Calculated properties

| crystal | space group | case | functional | remark | result |
|---|---|---|---|---|---|
| InP(110) surface carrying 12.2 adsorbed hydrogen atoms per nm², with no adsorbates beforehand | - | 1.47 nm² cell | r2SCAN+rVV10 | a rebuilt layer, which a real surface needn't reach; this method missed its lab check on level shifts | HOMO level of the slab's upper half relative to vacuum -5.16 eV; CBM of the slab's upper half vs. vacuum -2.81 eV |
| the gas-phase reaction SiH3(NCO) → SiH3 + NCO | - | - | a collision-limit estimate on ωB97M-V//PBE0-D3(BJ) | not checked against measurements | upper limit of log10 k∞ (k∞ in s⁻¹) at 200 °C -35.9; upper limit of log10 k∞ (k∞ in s⁻¹) at 300 °C -26.5; upper limit of log10 k∞ (k∞ in s⁻¹) at 400 °C -19.9 |
| LuPt2Si2 | I4/mmm | - | LAK | not checked against measurements; the lattice has imaginary phonons at 295 K in one or more functionals | ρ₀λ product along a (constant mean free path approximation) 12.7 ×10⁻¹⁶ Ω m²; (ρ₀λ)_c, constant mean free path 9.31 ×10⁻¹⁶ Ω m²; direction-averaged ρ₀λ product (constant mean free path approximation) 11.3 ×10⁻¹⁶ Ω m² |
| N on O's site in amorphous In-Ga oxide (In:Ga = 2:1) | - | at an O site originally bonded to In at 2.14 Å, In at 2.16 Å, In at 2.20 Å, In at 2.38 Å | r²SCAN | a learned potential made the glass; not checked against measurements, and a related check on crystals missed; a single hole may be bound too weakly; one site in one model | (+/0) level's depth below the conduction band minimum 0.33 eV; (0/-) level's depth below the conduction band minimum 0.67 eV; (+/0) level relative to the valence band maximum 1.11 eV; (0/-) level relative to the valence band maximum 0.76 eV |
| gas-phase ion-pair formation e⁻ + SiH3(SMe) → SiH3⁺ + SMe⁻ + e⁻ | - | - | r2SCAN-D4//ωB97X-D3(BJ) | not checked against measurements | thermochemical threshold at 0 K 10.02 eV |
| substitutional O2 at the Se site in a freestanding InSe monolayer | - | - | r2SCAN+rVV10 | not checked against measurements | neutral-state formation energy with gaseous O2 and solid selenium as the reference phases -2.99 eV |
| zirconium disilicide (ZrSi2) | Cmcm | Si vacancy, site of multiplicity 4 and symmetry m2m, lowest such form found | PBEsol + dilute-defect thermodynamics | the same calculation in r2SCAN missed its lab check on diffusion in compounds | apparent defect formation energy at 300 °C, stoichiometric composition 1.26 eV; apparent activation energy of defect formation at 300 °C for a 0.2 at.% Si excess 1.86 eV; apparent activation energy of defect formation at 300 °C for a 0.2 at.% Zr excess 0.00 eV |
| gas-phase dissociation NsBu2 → CH3CH2CH(CH3)NC(CH3)CH2CH3 + H | - | parent molecule: di-sec-butylaminyl radical | ωB97M-V//ωB97X-D3(BJ) | not checked against measurements | bond dissociation energy (BDE) at 0 K 1.21 eV |
| otherwise H-terminated Si(001)-2×1 | - | band of the antisymmetric Ge-H stretch of GeH3 bonded to Si (4 modes per cell) at the reacting site after the step Ge2H6(g) → GeH3* + GeH3* (at the two atoms of one dimer (bare Si and bare Si)), 2.4 nm² cell | PBEsol | not checked against measurements; the product may have lower forms; rough, from few k-points | IR intensity per cell summed over both in-plane directions 540 km/mol |
| RuCp2 adsorbed on TiN(111), with a full layer of O in the places of the next N | - | coverage 1.08 per nm², intact | r2SCAN+rVV10 | not checked against measurements; an idealized termination; a bond of the surface opens | E_ads (negative for stable adsorption) -0.73 eV |
| HfO2 (polar orthorhombic Pca2₁) doped with Ba on 3.12% of the cation sublattice and charge-balanced by vacancies on 1.56% of O sites | - | (111) film at 0% biaxial strain, one quasi-random Hf31BaO63 cell, single domain, axis 1 the long one and 3 along the polarization as counted from fluorite | r2SCAN+rVV10 | not checked against measurements | effective thin-film piezoelectric coefficient d33,f (substrate-clamped, along the surface normal) -2.27 pm/V |
| gaseous MoCpCl(CO)2 | - | name: dicarbonylchloro(cyclopentadienyl)molybdenum | binary-encounter-Bethe (BEB) theory on Hartree-Fock orbitals with an ωB97M-V threshold | not checked against measurements; Hartree-Fock's electronic state may differ from DFT's; a ground state's spin is unsure | total electron-impact ionization cross section at 50 eV 21.4 Å²; total electron-impact ionization cross section at 70 eV 23.0 Å²; total electron-impact ionization cross section at 100 eV 22.7 Å²; total electron-impact ionization cross section at 200 eV 18.4 Å²; total electron-impact ionization cross section at 500 eV 11.0 Å²; total electron-impact ionization cross section at 1000 eV 6.73 Å² |
| amorphous InGaZnO_x (In/Ga/Zn molar ratio 1/3/6) | - | mean spectrum of 32 random O atoms, defect-free, 1 eV broadening, energy scale calibrated to ZnO's measured peak | LAK with a full core hole on r2SCAN geometries | not checked against measurements; a learned potential made the glass | O K-edge peak absorption cross section (single peak) 0.96 Mb |
| In-doped rutile TiO2 with 2 In replacing Ti and 1 O vacancy per 12 formula units | - | lowest arrangement found, stress-free, space group Pm, the ideal rutile cell's axes a ≤ b | PBEsol | not checked against measurements; the rutile cell can't hold a distortion that may lower it | lattice parameter along the a axis 4.655 Å; lattice constant b 4.655 Å; c-axis lattice constant 3.034 Å; formula-unit volume 32.83 Å^3; maximum deviation from 90° of the angles between lattice vectors 2.9 deg |
| amorphous SiO2 with 4.1 OH per nm² | - | reaction [C7H17NO2Si]H* + Ru(EtCp)2 → [C7H17NO2Si]Ru(EtCp)* + EtCpH (Ru(EtCp)2 = bis(ethylcyclopentadienyl)ruthenium) at a full inhibitor layer of (3-aminopropyl)triethoxysilane (bound by APTES + H* → SiC7H18NO2* + C2H6O; 1.4 per nm²), less one molecule per cell,, 1.45 nm² cell, gas at 10 Pa | transition-state theory on optB88-vdW//r2SCAN+rVV10 | not checked against measurements; an unconfirmed saddle; one patch of a glass that a learned potential made; other bonds change too; the product can fall back, so it assumes a further step that takes 1 s; the separated products may be too high; the slab has a lower form; with estimated vibrations | log10 of the net turnover frequency in s⁻¹ at 150 °C, neglecting competing reactions -23.5; log10 of the net turnover frequency in s⁻¹ at 250 °C, neglecting competing reactions -18.4; log10 of the net turnover frequency in s⁻¹ at 350 °C, neglecting competing reactions -17.1 |
| gas-phase ion-pair formation e⁻ + HfCpF → HfF⁺ + Cp⁻ + e⁻ | - | - | B2GP-PLYP-D3(BJ)//ωB97X-D3(BJ) | not checked against measurements | thermochemical threshold at 0 K 9.71 eV |
| CH3C(C)(CH3)NH2_ads on molybdenum (110) | - | - | rev-vdW-DF2 | - | net atoms-in-molecules (AIM) charge of the adsorbate -0.89 e; adsorbate-induced work function change, one adsorbate per 1.12 nm² -0.87 eV; highest unscaled harmonic adsorbate frequency ω_max 3434 1/cm |
| water molecule taken up intact or as two OH groups by an amorphous oxide of indium, gallium and zinc in the atomic ratio 2:1:2 | - | at a site beside a void where it rests at charge 0 as a whole molecule, with O bonded to Zn at 2.07 Å, Fermi level at the conduction band minimum, against water vapour | HSE06 (relaxed in HSE06) | a learned potential made the glass; not checked against measurements, and a related check on crystals missed; without dispersion; one site in one model; the glass itself moved as HSE06 relaxed it | E^f (q = 0) -0.26 eV |
| gas-phase dissociative electron attachment e⁻ + Ru(dmae)2 → Ru(dmae) + dmae⁻ | - | dmae: 2-dimethylaminoethoxo | r2SCAN-D4//ωB97X-D3(BJ) | not checked against measurements; a ground state's spin is unsure | thermochemical threshold at 0 K 3.39 eV |
| the bcc Mo(110) / 15.5 O atoms per nm² / fcc Cu(111) junction | - | listed from the bottom up, matched at 11:14 surface cells, strained by up to 1.7%, each crystal's close-packed rows turned from the last one's by 4° | r²SCAN | an idealized interface | net areal charge of the O from Bader (QTAIM) partitioning -17.5 e/nm² |
| non-crystalline InGaZnO4 formed by cooling at 270 kelvin per picosecond | - | O atom (bonded to 1 In, 1 Ga and 1 Zn at 1.83 to 2.04 Å), defect-free, quenched sample 3 | LAK on r2SCAN geometries | such values missed their lab check; a learned potential made the glass | ¹⁷O C_Q 5.51 MHz |
| reaction RuF(g) → Ru(g) + F(g) | - | - | PBE0-D3(BJ)//ωB97X-D3(BJ) | not checked against measurements; includes a large, rough spin-orbit shift; an atom's spin-orbit lowering may be too small | bond dissociation energy (BDE) at 0 K 4.20 eV |
| fluorinated anatase TiO2(101) at 10.3 F/nm² | - | reaction Ti(hfac)4* → Ti vacancy + Ti(hfac)4(g) at a top Ti atom (originally bonded to 4 O and 2 F), 1.16 nm² cell | ωB97M-V//r2SCAN+rVV10 | not checked against measurements; crowded by its periodic images | etch product desorption energy 2.44 eV |
| Gd/Ta-codoped HfO2 in the antipolar Pbca phase, 6.25 cation% Gd and 6.25 cation% Ta | - | stress-free, one quasi-random Hf28Gd2Ta2O64 cell | LDA | not checked against measurements | total energy relative to the ferroelectric orthorhombic phase (Pca21) -18.3 meV per formula unit |